First-principles data

[r2SCAN+rVV10 shifted to the HSE06 gap] CsI6LaSn [P312, No. 149]: lowest photon energy with direct absorption coefficient α_dir ≥ 1 μm⁻¹ = 3.44 eV, calculated absorption onset relative to the band gap = 0.01 eV, lowest photon energy with direct absorption coefficient α_dir ≥ 10 μm⁻¹ = 3.58 eV, absorption coefficient at 589 nm from direct transitions = 0.00 per μm, ideal solar cell efficiency for a 0.5 μm thick absorber with direct absorption only = 1.5 %
[r2SCAN+rVV10 shifted to the HSE06 gap] Cl6PdZn2 [C2/c, No. 15]: lowest photon energy with direct absorption coefficient α_dir ≥ 1 μm⁻¹ = 3.24 eV, calculated absorption onset relative to the band gap = 0.07 eV, lowest photon energy with direct absorption coefficient α_dir ≥ 10 μm⁻¹ = 4.52 eV, absorption coefficient at 589 nm from direct transitions = 0.00 per μm, ideal solar cell efficiency for a 0.5 μm thick absorber with direct absorption only = 2.5 %
[r2SCAN shifted to the HSE06 gap] BS3Y [P2_1/c, No. 14]: lowest photon energy with direct absorption coefficient α_dir ≥ 1 μm⁻¹ = 3.01 eV, calculated absorption onset relative to the band gap = 0.15 eV, lowest photon energy with direct absorption coefficient α_dir ≥ 10 μm⁻¹ = 3.62 eV, absorption coefficient at 589 nm from direct transitions = 0.00 per μm, ideal solar cell efficiency for a 0.5 μm thick absorber with direct absorption only = 4.1 %
[r2SCAN+U shifted to the HSE06 gap] BaFeHO5P [P2_12_12_1, No. 19]: lowest photon energy with direct absorption coefficient α_dir ≥ 1 μm⁻¹ = 4.50 eV, calculated absorption onset relative to the band gap = 0.34 eV, lowest photon energy with direct absorption coefficient α_dir ≥ 10 μm⁻¹ = 6.20 eV, absorption coefficient at 589 nm from direct transitions = 0.00 per μm, ideal solar cell efficiency for a 0.5 μm thick absorber with direct absorption only = 0.0 %
[r2SCAN shifted to the HSE06 gap] K2O8S2Zn [P2_1/c, No. 14]: lowest photon energy with direct absorption coefficient α_dir ≥ 1 μm⁻¹ = 7.38 eV, calculated absorption onset relative to the band gap = 0.70 eV, lowest photon energy with direct absorption coefficient α_dir ≥ 10 μm⁻¹ = 8.52 eV, absorption coefficient at 589 nm from direct transitions = 0.00 per μm, ideal solar cell efficiency for a 0.5 μm thick absorber with direct absorption only = 0.0 %
[r2SCAN shifted to the HSE06 gap] InNa4O8Rh3 [R-3m, No. 166]: lowest photon energy with direct absorption coefficient α_dir ≥ 1 μm⁻¹ = 3.44 eV, calculated absorption onset relative to the band gap = 0.26 eV, lowest photon energy with direct absorption coefficient α_dir ≥ 10 μm⁻¹ = 3.67 eV, absorption coefficient at 589 nm from direct transitions = 0.00 per μm, ideal solar cell efficiency for a 0.5 μm thick absorber with direct absorption only = 1.5 %
[r2SCAN shifted to the HSE06 gap] B8Ba4Br3Ga2NaO18 [P4_2nm, No. 102]: lowest photon energy with direct absorption coefficient α_dir ≥ 1 μm⁻¹ = 6.10 eV, calculated absorption onset relative to the band gap = 1.27 eV, lowest photon energy with direct absorption coefficient α_dir ≥ 10 μm⁻¹ = 6.90 eV, absorption coefficient at 589 nm from direct transitions = 0.00 per μm, ideal solar cell efficiency for a 0.5 μm thick absorber with direct absorption only = 0.0 %
[r2SCAN+rVV10 shifted to the HSE06 gap] C13H9Cu2N3O4 [Pc, No. 7]: lowest photon energy with direct absorption coefficient α_dir ≥ 1 μm⁻¹ = 3.01 eV, calculated absorption onset relative to the band gap = 0.14 eV, lowest photon energy with direct absorption coefficient α_dir ≥ 10 μm⁻¹ = 3.33 eV, absorption coefficient at 589 nm from direct transitions = 0.00 per μm, ideal solar cell efficiency for a 0.5 μm thick absorber with direct absorption only = 4.7 %
[r2SCAN+rVV10 shifted to the HSE06 gap] C10H8Cl2O3 [Cc, No. 9]: lowest photon energy with direct absorption coefficient α_dir ≥ 1 μm⁻¹ = 4.06 eV, calculated absorption onset relative to the band gap = 0.34 eV, lowest photon energy with direct absorption coefficient α_dir ≥ 10 μm⁻¹ = 4.08 eV, absorption coefficient at 589 nm from direct transitions = 0.00 per μm, ideal solar cell efficiency for a 0.5 μm thick absorber with direct absorption only = 0.0 %
[r2SCAN+rVV10 shifted to the HSE06 gap] C8H26O4Pt2 [P-1]: lowest photon energy with direct absorption coefficient α_dir ≥ 1 μm⁻¹ = 4.92 eV, calculated absorption onset relative to the band gap = 0.17 eV, lowest photon energy with direct absorption coefficient α_dir ≥ 10 μm⁻¹ = 5.93 eV, absorption coefficient at 589 nm from direct transitions = 0.00 per μm, ideal solar cell efficiency for a 0.5 μm thick absorber with direct absorption only = 0.0 %
[r2SCAN shifted to the HSE06 gap] CaMg3O12Si4 [C2, No. 5]: lowest photon energy with direct absorption coefficient α_dir ≥ 1 μm⁻¹ = 6.91 eV, calculated absorption onset relative to the band gap = 0.18 eV, lowest photon energy with direct absorption coefficient α_dir ≥ 10 μm⁻¹ = 8.14 eV, absorption coefficient at 589 nm from direct transitions = 0.00 per μm, ideal solar cell efficiency for a 0.5 μm thick absorber with direct absorption only = 0.0 %
[r2SCAN+rVV10 shifted to the HSE06 gap] C18H14N2O4 [P-1, No. 2]: lowest photon energy with direct absorption coefficient α_dir ≥ 1 μm⁻¹ = 4.08 eV, calculated absorption onset relative to the band gap = 0.03 eV, lowest photon energy with direct absorption coefficient α_dir ≥ 10 μm⁻¹ = 4.16 eV, absorption coefficient at 589 nm from direct transitions = 0.00 per μm, ideal solar cell efficiency for a 0.5 μm thick absorber with direct absorption only = 0.0 %
[r2SCAN shifted to the HSE06 gap] KIn(SeO4)2 [R-3]: lowest photon energy with direct absorption coefficient α_dir ≥ 1 μm⁻¹ = 5.66 eV, calculated absorption onset relative to the band gap = 0.74 eV, lowest photon energy with direct absorption coefficient α_dir ≥ 10 μm⁻¹ = 6.17 eV, absorption coefficient at 589 nm from direct transitions = 0.00 per μm, ideal solar cell efficiency for a 0.5 μm thick absorber with direct absorption only = 0.0 %
[r2SCAN+rVV10 shifted to the HSE06 gap] C40H32N2O2 [C2, No. 5]: lowest photon energy with direct absorption coefficient α_dir ≥ 1 μm⁻¹ = 2.90 eV, calculated absorption onset relative to the band gap = 0.04 eV, lowest photon energy with direct absorption coefficient α_dir ≥ 10 μm⁻¹ = 3.83 eV, absorption coefficient at 589 nm from direct transitions = 0.00 per μm, ideal solar cell efficiency for a 0.5 μm thick absorber with direct absorption only = 2.8 %
[r2SCAN+rVV10 shifted to the HSE06 gap] CaCl2O2Pb2 [C2/m, No. 12]: lowest photon energy with direct absorption coefficient α_dir ≥ 1 μm⁻¹ = 3.56 eV, calculated absorption onset relative to the band gap = 0.11 eV, lowest photon energy with direct absorption coefficient α_dir ≥ 10 μm⁻¹ = 4.77 eV, absorption coefficient at 589 nm from direct transitions = 0.00 per μm, ideal solar cell efficiency for a 0.5 μm thick absorber with direct absorption only = 1.0 %
[r2SCAN+rVV10 shifted to the HSE06 gap] Br5CdK2Rb [I4/mcm, No. 140]: lowest photon energy with direct absorption coefficient α_dir ≥ 1 μm⁻¹ = 4.23 eV, calculated absorption onset relative to the band gap = 0.24 eV, lowest photon energy with direct absorption coefficient α_dir ≥ 10 μm⁻¹ = 4.98 eV, absorption coefficient at 589 nm from direct transitions = 0.00 per μm, ideal solar cell efficiency for a 0.5 μm thick absorber with direct absorption only = 0.0 %
[r2SCAN shifted to the HSE06 gap] CeCsLiO3 [Cmcm, No. 63]: lowest photon energy with direct absorption coefficient α_dir ≥ 1 μm⁻¹ = 4.39 eV, calculated absorption onset relative to the band gap = 0.18 eV, lowest photon energy with direct absorption coefficient α_dir ≥ 10 μm⁻¹ = 4.59 eV, absorption coefficient at 589 nm from direct transitions = 0.00 per μm, ideal solar cell efficiency for a 0.5 μm thick absorber with direct absorption only = 0.0 %
[r2SCAN+rVV10 shifted to the HSE06 gap] In2MoO10Te2 [P2_1/c, No. 14]: lowest photon energy with direct absorption coefficient α_dir ≥ 1 μm⁻¹ = 3.99 eV, calculated absorption onset relative to the band gap = 0.07 eV, lowest photon energy with direct absorption coefficient α_dir ≥ 10 μm⁻¹ = 4.12 eV, absorption coefficient at 589 nm from direct transitions = 0.00 per μm, ideal solar cell efficiency for a 0.5 μm thick absorber with direct absorption only = 0.0 %
[r2SCAN shifted to the HSE06 gap + SOC] Cl8LaNaPb2 [P2/m, No. 10]: lowest photon energy with direct absorption coefficient α_dir ≥ 1 μm⁻¹ = 4.28 eV, calculated absorption onset relative to the band gap = 0.37 eV, lowest photon energy with direct absorption coefficient α_dir ≥ 10 μm⁻¹ = 4.43 eV, absorption coefficient at 589 nm from direct transitions = 0.00 per μm, ideal solar cell efficiency for a 0.5 μm thick absorber with direct absorption only = 0.0 %
[r2SCAN shifted to the HSE06 gap] O4SnTe [Pnc2, No. 30]: lowest photon energy with direct absorption coefficient α_dir ≥ 1 μm⁻¹ = 3.25 eV, calculated absorption onset relative to the band gap = 0.32 eV, lowest photon energy with direct absorption coefficient α_dir ≥ 10 μm⁻¹ = 4.16 eV, absorption coefficient at 589 nm from direct transitions = 0.00 per μm, ideal solar cell efficiency for a 0.5 μm thick absorber with direct absorption only = 2.3 %
[r2SCAN shifted to the HSE06 gap + SOC] BaC2F2O6Pb2 [R-3m, No. 166]: lowest photon energy with direct absorption coefficient α_dir ≥ 1 μm⁻¹ = 5.05 eV, calculated absorption onset relative to the band gap = 0.03 eV, lowest photon energy with direct absorption coefficient α_dir ≥ 10 μm⁻¹ = 5.05 eV, absorption coefficient at 589 nm from direct transitions = 0.00 per μm, ideal solar cell efficiency for a 0.5 μm thick absorber with direct absorption only = 0.0 %
[r2SCAN+rVV10 shifted to the HSE06 gap] LaMnRbS3 [Cmcm, No. 63]: lowest photon energy with direct absorption coefficient α_dir ≥ 1 μm⁻¹ = 3.34 eV, calculated absorption onset relative to the band gap = 0.31 eV, lowest photon energy with direct absorption coefficient α_dir ≥ 10 μm⁻¹ = 3.75 eV, absorption coefficient at 589 nm from direct transitions = 0.00 per μm, ideal solar cell efficiency for a 0.5 μm thick absorber with direct absorption only = 1.9 %
[r2SCAN+rVV10 shifted to the HSE06 gap] C11H8ClN3O [P-1, No. 2]: lowest photon energy with direct absorption coefficient α_dir ≥ 1 μm⁻¹ = 3.45 eV, calculated absorption onset relative to the band gap = 0.05 eV, lowest photon energy with direct absorption coefficient α_dir ≥ 10 μm⁻¹ = 3.59 eV, absorption coefficient at 589 nm from direct transitions = 0.00 per μm, ideal solar cell efficiency for a 0.5 μm thick absorber with direct absorption only = 1.4 %
[r2SCAN shifted to the HSE06 gap] uranyl molybdate [P2_1/c, No. 14]: lowest photon energy with direct absorption coefficient α_dir ≥ 1 μm⁻¹ = 4.27 eV, calculated absorption onset relative to the band gap = 0.09 eV, lowest photon energy with direct absorption coefficient α_dir ≥ 10 μm⁻¹ = 4.36 eV, absorption coefficient at 589 nm from direct transitions = 0.00 per μm, ideal solar cell efficiency for a 0.5 μm thick absorber with direct absorption only = 0.0 %